Computed values

Calculations on monoclinic silver carbonate(001) (14.8 Å thin film) with DFT-r2SCAN yield a γ_surf of 0.52 J/m².
Calculations on the (101) facet of Zr2Si (dizirconium silicide) (space group I4/mcm, #140) (6.2 Å thin film) with DFT-PBEsol yield a γ_surf of 2.19 J/m².
With revPBE, we obtain for the (100) facet of matlockite (PbFCl) (space group P4/nmm, #129) (10.2 Å thin film) (remark: doubtful: it includes the strain energy of another functional's geometry) a γ_surf of 0.13 J/m².
Calculations on Al2B2N3P(010) (space group Cm, #8) (6.7 Å thin film) with PBE+D3 (remark: doubtful: it includes the strain energy of another functional's geometry) yield a γ_surf of 1.06 J/m².
With DFT-PBE, we obtain for the (001) surface of Pd (space group Fm-3m) (9.8 Å film) (remark: doubtful: it includes the strain energy of another functional's geometry) a γ_surf of 1.67 J/m². In the lab, Pd (fcc, Fm-3m) shows a mean surface energy of 2.1 J/m².
Calculations on Co3Ag(100) (space group I4/mmm, #139) (7.4 Å thin film) with EAM (force field) yield a γ_surf of 1.59 J/m².
Calculations on NbAsP(100) (space group C2/m, #12) (15.8 Å thin film) with PET-OMAD-S (machine-learned potential) yield a γ_surf of 2.20 J/m².
Calculations on the (101) surface of L10 PdPt (space group P4/mmm) (9.1 Å film) with DFT-PBE yield a γ_surf of 1.42 J/m².
Calculations on MgCuAl2(001) (space group Cmcm, #63) (3.5 Å thin film) with DFT (LDA) (remark: doubtful: it includes the strain energy of another functional's geometry) yield a γ_surf of 1.64 J/m².
With vdW-DF-cx, we obtain for ScInN2(010) (space group C2/m, #12) (8.1 Å thin film) (remark: doubtful: it includes the strain energy of another functional's geometry) a γ_surf of 2.49 J/m².
With PET-OMat-S (machine-learned potential), we obtain for Pt2Bi3Sb(0001) (space group R-3, #148) (4.0 Å thin film) a γ_surf of 0.34 J/m².
Calculations on HgZrS3(11-20) (space group R-3c, #167) (9.9 Å thin film) with WC (remark: doubtful: it includes the strain energy of another functional's geometry) yield a γ_surf of 0.61 J/m².